Formula  System  Functional  Remark  Result
loss of F from Al(N(CH₃)₂)F* forming Al(N(CH₃)₂)* and F* over Ni₂Al₃(101̄1) (Al-terminated)  -  r2SCAN+rVV10//rev-vdW-DF2  the same calculation in rev-vdW-DF2 missed its lab check  Ea from the adsorbed reactant 0.82 eV
C₂H₆* → C₂H₅* + H*, Al/Cu-terminated θ-CuAl₂(101)  -  r2SCAN+rVV10//rev-vdW-DF2  the same calculation in rev-vdW-DF2 missed its lab check  Ea from the adsorbed reactant 1.46 eV; transition-state energy relative to the gas-phase reactant 1.26 eV
splitting of surface-bound SiH₂I₂ into adsorbed SiHI₂ and one hydrogen adatom on the silicon-terminated (112) face of tetragonal WSi₂ precovered with 12.9 oxygen atoms per square nanometer  1.24 nm² cell  r2SCAN+rVV10//rev-vdW-DF2  the same calculation in rev-vdW-DF2 missed its lab check on clean surfaces' barriers; the surface itself rearranges; it may split as it lands; may include a further rebuilding of the surface  Ea from the adsorbed reactant 1.30 eV
reaction SiH3CH3* → CH3* + SiH3* on Si-terminated PtSi(011) (axes b < a < c) precovered with 5.1 F per nm²  1.58 nm² cell  RPBE//rev-vdW-DF2  it may split as it lands; the reactant is unbound in this method, so this means little  Ea from the adsorbed reactant 2.46 eV
splitting of surface-bound SiH₃N(CH₃)₂ into surface-bound SiH₂N(CH₃)₂ and H on the Co/Si-terminated (100) face of CoSi already carrying 3.4 CH₂CHCH₂ adsorbates per square nanometer  1.17 nm² cell  optB88-vdW//rev-vdW-DF2  the same calculation in rev-vdW-DF2 missed its lab check on clean surfaces' barriers; an adsorbed state may be short-lived; it may split as it lands; the barrier may be too high, as the path starts above the reactants' lowest state; the layer rearranges into a higher form than its reference, and a lower one may exist  Ea from the adsorbed reactant 0.41 eV
the reaction CH3I* → CH3* + I* on Al/Cu-terminated η2-CuAl(001) (axes b < c < a)  -  r2SCAN+rVV10//rev-vdW-DF2  the same calculation in rev-vdW-DF2 missed its lab check  Ea from the adsorbed reactant 0.51 eV; transition-state energy relative to the gas-phase reactant -0.11 eV
the reaction SiH2I* → SiH2* + I* on Si-terminated HfSi(210) (axes b < c < a)  -  r2SCAN+rVV10//rev-vdW-DF2  the same calculation in rev-vdW-DF2 missed its lab check  Ea from the adsorbed reactant 0.00 eV
reaction HfCp2(NH)Cl2* → HfCp2(NH)Cl* + Cl* on Hf/N-terminated HfN(100)  -  optB88-vdW//rev-vdW-DF2  the same calculation in rev-vdW-DF2 missed its lab check; the saddle has no imaginary mode on a rigid slab  Ea from the adsorbed reactant 0.26 eV
reaction Ta(NH3)Cp(CO)3* → Ta(NH3)Cp(CO)2* + CO* on N-terminated ε-TaN(10-11)  -  optB88-vdW//rev-vdW-DF2  the same calculation in rev-vdW-DF2 missed its lab check; the barrier may be too low, as DFT didn't follow the whole path  Ea from the adsorbed reactant 0.41 eV
reaction Co(acac)* → Co(CH3C(O)CC(CH3)O)* + H* on Co/Si-terminated CoSi2(110)  acac: acetylacetonate  optB88-vdW//rev-vdW-DF2  the same calculation in rev-vdW-DF2 missed its lab check; the surface itself rearranges; DFT didn't follow the whole path  Ea from the adsorbed reactant 0.70 eV
splitting of surface-bound HI into hydrogen and iodine adatoms on the (0001) face of ruthenium already carrying 9.8 CO per square nanometer  1.02 nm² cell  RPBE//rev-vdW-DF2  the saddle is mainly another motion than the bond's breaking; the reactant is unbound in this method, so this means little  Ea from the adsorbed reactant 0.09 eV
Rh(111) surface step N₂H₄(a) → NH₂NH(a) + H(a) (1.9 MeCp/nm² preadsorbed)  1.57 nm² cell  r2SCAN+rVV10//rev-vdW-DF2  the same calculation in rev-vdW-DF2 missed its lab check on clean surfaces' barriers; the slab's lower magnetic state isn't used  Ea from the adsorbed reactant 0.74 eV; Ea of the reverse step, with the products adsorbed apart as the reference 1.27 eV